AlGa3In2O12Y2 [No. 146] | DFT (PBE) (remark: doubtful: it includes the strain energy of another functional's geometry) | enthalpy of mixing ΔH_mix from the R3 end members YInGa2O6 and YInAl2O6 0.491 meV/atom